When N2H4* → NH2NH* + H* on Rh(111) with 2.5 nm⁻² of preadsorbed N,N'-dimethylacetamidinate (1.57 nm² cell, Me-amd: N,N'-dimethylacetamidinate) is calculated with r2SCAN+rVV10//rev-vdW-DF2 (remark: not checked against measurements; the slab's lower magnetic state isn't used), the reaction energy E_rxn, non-interacting separate adsorbates is -0.52 eV. We ran rev-vdW-DF2 with spin-orbit coupling on a bilayer of GaSe-type Ga2SSe (S-Ga-Ga-Se from the bottom) on ZrS2 in AbC AccA stacking (sites labeled bottom to top, uppercase for anions and lowercase for cations, strained to the same lattice parameter) (remark: not checked against measurements) and found that its VBM relative to the vacuum level above (at 0.14 of the way from Γ to K) is -5.952 eV, its fraction of the VBM state localized on layer 1 from the bottom is 14 %, its fraction of the VBM state localized on layer 2 from the bottom is 86 %, its energy of the conduction band bottom at M with the top-side vacuum level set to zero is -5.192 eV, its fraction of the CBM probability density in layer 1 from the bottom is 99 % and its fraction of the CBM probability density in layer 2 from the bottom is 1 %.